CuCoB2O5 (P21/c, monoclinic) was studied in r2SCAN+U, where its highest magnetic moment on any atom equals 2.57 μB, its saturation magnetisation μ_0M_s equals 0.26 T and its ferromagnetic stabilization energy relative to the lowest competing magnetic order equals -6 meV per magnetic atom. NaAg3Hf2O6 (P6322, hexagonal) was studied in r2SCAN, where its D_calc equals 7.58 g/cm3 and its cohesive energy (E_coh) equals 5.49 eV/atom. CaLaW2O7 (C2/c, monoclinic) was studied in r2SCAN+U, where its calculated Eg^dir equals 1.18 eV. Ba3Sb2P4 (P-1, triclinic) was studied in r2SCAN, where its formation enthalpy equals -0.92 eV/atom. Within r2SCAN, InMoN2 (P63/mmc) is found to have a calculated band gap Eg of 0.00 eV. Within r2SCANh, MgBeB4C4 (Cm) is found to have a calculated band gap Eg of 1.03 eV. Sr3LaScN4 (P1, triclinic) was studied in r2SCAN, where its net magnetization equals 0.00 μB per atom. Within r2SCAN0, LiRaCl3 (Pnma, orthorhombic) is found to have an average volume per atom of 25.0 Å³/atom.